First-principles data

## SbSI (Pnma, orthorhombic), S-site As, 1/8 substitution
MACE-MPA-0+D3(BJ) (machine-learned potential) results
substitution energy: 1.42 eV

## SrCaCu2Sb2 (P-3m1)
GGA-PBE results
remark: doubtful
DOS within ~0.2 eV of EF: 0.066 states/eV per atom

## ordered Al0.75Ga0.25P (P-43m, cubic)
HSE06@PBE results
calculated band gap: 2.35 eV

## KSb (P21/c, monoclinic), (010)-oriented surface, 7.1 Å thick film
PBE+D3 results
electron affinity χ: 2.92 eV

## defect chalcopyrite Ga2ZnSe4
GGA-PBE results
frequency of the highest optical mode at Γ in the computed cell: 240.6 cm-1

## Si8C7Ge (Pm, monoclinic), C-site As (site 5 of 7), 14.3% As-doped
GGA-PBE results
DOS within ~0.4 eV of EF: 0.100 states/eV per atom

## MgO (Fm-3m), (001) surface, 6.4 Å film
vdW-DF results
surface energy γ: 1.07 J m⁻²
expt.: surface energy 1.2 J/m² ((001) face, extrapolated to 0 K)

## Rh2NdSi2 (I4/mmm, tetragonal), (100)-oriented surface, 6.1 Å thick film
GGA-PBEsol results
mean distance to the closest neighbouring atom: 2.498 Å
film thickness measured between the outermost atomic centers: 4.134 Å
separation of the closest pair of atoms: 2.332 Å

## TaBiInSbO8 (Cm, monoclinic)
GGA-PBEsol results
cell volume per atom: 13.5 A^3/atom

## GaH3 (Fd-3m)
revPBE+D3(BJ) results
bulk modulus K: 31 GPa

## ordered Hf0.5Ti0.5C (P4/mmm, tetragonal), C-site F (next to 2 Hf and 4 Ti), 1/16 substitution
GGA-PBEsol results
substitution energy: -3.65 eV

## NbVS4 (Cmmm, orthorhombic)
GGA-PBEsol results
DOS within ~0.2 eV of EF: 0.650 states/eV per atom

## BPS4 (I-4), Hg substituting for B, 1 in 5
GGA-PBEsol results
substitution energy: 2.25 eV

## MgCr2O4 (I41/amd), neutral Cr vacancy, 28-atom cell, from the pure elements
GGA-PBEsol results
formation enthalpy: 4.02 eV

## Zr3CN2 (P-3m1, trigonal), neutral B interstitial, 24-atom cell, μi = μi(pure element)
PET-MAD-S 1.6 (machine-learned potential) results
formation enthalpy: 3.68 eV

## Sn4As3P (Pm-3m), neutral As vacancy, 32-atom cell
vdW-DF-cx results
DOS within ~0.4 eV of EF: 0.427 states/eV per atom

## Ga5AlAs6 (P3m1), Ti substituting for Ga (site 1 of 5), 1 in 15
GGA-PBE results
remark: doubtful: the moment doesn't fit the electron count, so bands are partly filled on this k-mesh
cell spin magnetic moment: 0.780 Bohr magnetons
largest on-site spin moment: 0.507 Bohr magnetons

## CdZn5Te6 (P1), S substituting for Te (site 2 of 6), 1 in 12
GGA-PBEsol results
calculated largest gap near EF: 0.785 eV
calculated occupied-unoccupied gap: 0.785 eV

## ordered In0.75Ga0.25As0.5Sb0.5 (Pm, monoclinic), neutral vacancy on the In sublattice (site 2 of 3), 32-atom cell, μi = μi(pure element)
MACE-MPA-0 (machine-learned potential) results
formation enthalpy: 1.14 eV

## W2C (Pbcn), (001) surface, 10.4 Å film
GGA-PBEsol results
DOS within ~0.2 eV of EF: 0.640 states/eV per atom

## Co2Rh (P-3m1, trigonal), (10-10)-oriented surface, 8.9 Å thick film
GGA-PBEsol results
WF: 4.95 eV

## GaS (R3m, rhombohedral), sheet, 3 ML
PBE+D3(BJ) results
ionization energy: 5.78 eV
expt.: GaS (P63/mmc): ionisation energy 6.5 eV

## GeSe2 (I-42d, tetragonal), (110)-oriented surface, 12.9 Å thick film
GGA-PBE results
mean distance to the closest neighbouring atom: 2.346 Å
film thickness measured between the outermost atomic centers: 12.94 Å
separation of the closest pair of atoms: 2.179 Å

## PbSiC2 (P3m1, trigonal), (11-20)-oriented surface, 3.4 Å thick film
GGA-PBE results
surface energy γ: 0.88 J m⁻²

## GaAl5NP2As3 (Cm, monoclinic), P-site Sn (site 2 of 2), 1/6 substitution
r²SCAN results
a: 14.23 Å
b: 3.892 Å
c-axis lattice parameter: 9.161 Å
average distance from the impurity site to the 4 nearest atoms: 2.567 Å
relative change in mean atomic volume: 2.331 %

## CuAu (Pmmn, orthorhombic), (100)-oriented surface, 5.6 Å thick film
GGA-PBE results
DOS within ~0.2 eV of EF: 0.280 states/eV per atom

## SnGeSiN4 (Pm, monoclinic), neutral Si on the Ge site (site 2 of 2), 28-atom cell, μi = μi(pure element)
revPBE+D3(BJ) results
remark: doubtful: it includes the strain energy of another functional's geometry
formation enthalpy: -2.61 eV

## BaCr2As2 (I4/mmm), (101) surface, 11.5 Å film
GGA-PBE results
remark: not the ground state
WF: 3.73 eV

## CrGeTe2 (Pnnm, orthorhombic)
GGA-PBE results
cell volume per atom: 25.5 A^3/atom

## MoNbS4 (Cm, monoclinic), S-site Te (site 3 of 4), 1/24 substitution
GFN1-xTB (tight binding) results
remark: doubtful: it relaxed to a cell whose proportions differ from the given one's by over 8%
DOS within ~0.4 eV of EF: 0.628 states/eV per atom

## AlGa5Ru6 (Pmmm, orthorhombic)
r²SCAN results
DOS within ~0.4 eV of EF: 0.737 states/eV per atom

## Al2In3N2As3 (Cm, monoclinic)
MACE-MPA-0 (machine-learned potential) results
heat of formation: -0.30 eV per atom